DFT results

Task: estimate the HSE06 (relaxed in HSE06) result for interstitial H in amorphous InGaZnO4 (mean over sites) (remark: a learned potential made the glass; probably too shallow; leaves out levels buried in the valence band, so may be too shallow).
Answer: filled Kohn-Sham level of H relative to the conduction band minimum, charge -1 -2.08 eV

Task: estimate the r2SCAN+rVV10 result for the reaction O-H* + SnCl4 → O-SnCl3* + HCl on amorphous HfO2 with 6.7 OH per nm² (1.19 nm² cell) (remark: not checked against measurements; one patch of a glass that a learned potential made).
Answer: adsorbed-product state energy with respect to the isolated reactants -0.74 eV, ΔE_r for non-interacting reactants going to non-interacting products -0.59 eV and byproduct desorption energy, E_des 0.15 eV

Q: What does r2SCAN meta-GGA give for the (Ga_Si–C_i) defect complex in 4H-SiC in P6_3mc (4H polytype, charge state +1, point group Cs)?
A: The C–C bond length at the defect is 1.251 Å and the total spin moment m_spin is 0 μB.

Task: estimate the r2SCAN meta-GGA result for Re on Ir's site next to a vacancy of Ir in fcc Ir in Fm-3m (in the lowest form on its migration path) (remark: a rival form or path lies close; the same calculation in PBEsol missed its lab check).
Answer: triply degenerate eigenvalue of the elastic dipole tensor (> 0 for dilatation of the crystal) -12.1 eV

Task: estimate the harmonic transition-state theory on RPBE//rev-vdW-DF2 result for the reaction SiFI3* → SiFI2* + I* on Si-terminated tetragonal MoSi2(112) (remark: an adsorbate has partly split).
Answer: log10 k_f(200 °C) in s⁻¹ 12.0, log10 k_f(300 °C) in s⁻¹ 12.0 and log10 k_f(400 °C) in s⁻¹ 12.0

Q: What does PBEsol on HSE06 geometries give for the (Al_Si–V_O) defect complex in Si2N2O in Cmc2_1 (charge 0, spin 1/2, about C1 symmetry, nucleus: N with 3 Si at 1.71 to 1.74 Å, 1.71 Å from the atom with the most spin, the 2nd highest in isotropic coupling's size of 3 such) (remark: this charge is never the stable one)?
A: The isotropic hyperfine parameter A_iso of ¹⁴N is 17.0 MHz, the ¹⁴N dipolar HFCC A_dip (A∥ = A_iso + 2A_dip) is 3.82 MHz, the C_Q(¹⁴N) is -1.85 MHz and the spin density integrated over the atom's Voronoi cell is 0.077 electrons.

Q: What does r2SCAN+rVV10 give for wurtzite-type AlN with zinc substituted on 16.7% and titanium on 16.7% of the cation sites ((0001) film, +1% biaxial strain, one Al32Zn8Ti8N48 SQS)?
A: The mean Z*_⊥(N), perpendicular to c is -2.68 e and the average cc component of the Born effective charge tensor of N is -2.87 e.

Q: What does ωB97X-D3(BJ) give for gaseous Ir(SiH3)(CO)⁻ (doublet, anion of: carbonyl(silyl)iridium)?
A: The Hirshfeld charge of the iridium atom is -0.28 e, the Hirshfeld charge of the silyl group is -0.45 e, the charge on the carbonyl ligand from Hirshfeld population analysis is -0.28 e, the integrated spin density on the Ir atom (Hirshfeld partitioning) is 1.04, the integrated Hirshfeld spin density on the silyl group is 0.01 and the Hirshfeld N_α − N_β for the carbonyl ligand is -0.05.